Calculated properties

YInTeSe (space group R3m) (temperature: 300, bands: hse06, carriers: electrons, doping: 19) was studied in strained cells' levels (r²SCAN, without spin-orbit coupling), where its electron deformation potential equals 2.3 eV.
Within strained cells' levels (r²SCAN, without spin-orbit coupling), BeCdSi2P4 (space group I-4) is found to have an electron deformation potential of 1.9 eV.